[transition-state theory on ωB97M-V//r2SCAN+rVV10] amorphous HfO2 with 6.7 OH per nm², (cyclopentadienyl)tris(dimethylamido)hafnium adsorbed on a full inhibitor layer of benzenethiol (bound by PhSH + OH* → C6H5S* + H2O; 4.2 per nm²), less one molecule per cell,, 1.19 nm² cell, gas at 10 Pa (remark: not checked against measurements; one patch of a glass that a learned potential made; with estimated vibrations): log10 of the equilibrium fractional coverage by the intact molecule, ignoring reactions (250 °C) = -5.6
[transition-state theory on optB88-vdW//r2SCAN+rVV10] TiN(111) with θ(O) = 1 at the next N sites and θ(H) = 1/3 on top of the O, TiCl4 adsorbed, 0.93 nm² supercell, gas pressure 10 Pa (remark: not checked against measurements): log10 of the equilibrium fractional coverage by the intact molecule, ignoring reactions (250 °C) = -5.1
[transition-state theory on ωB97M-V//r2SCAN+rVV10] amorphous SiO2 surface with an OH density of 4.1 nm⁻², dichlorobis(cyclopentadienyl)hafnium adsorbed on a full inhibitor layer of (dimethylamino)trimethylsilane (bound by SiMe3(NMe2) + H* → SiC3H9* + C2H7N; 2.8 per nm²), 1.45 nm² supercell, gas pressure 10 Pa (remark: not checked against measurements; one patch of a glass that a learned potential made; the slab has a lower form; with estimated vibrations): log10 of the equilibrium fractional coverage by the intact molecule, ignoring reactions (250 °C) = -7.3
[transition-state theory on r2SCAN+rVV10] amorphous Si3N4 with 4.3 NH2 and 4.3 NH per nm², HfCl4 adsorbed on a full inhibitor layer of acetylacetone (enol) (bound by Hacac + NH2* → C5H7O2* + NH3; 3.4 per nm²), less one molecule per cell,, 1.16 nm² cell, gas at 10 Pa (remark: not checked against measurements; one patch of a glass that a learned potential made; the slab has a lower form; with estimated vibrations): log10 of the equilibrium fractional coverage by the intact molecule, ignoring reactions (250 °C) = -0.2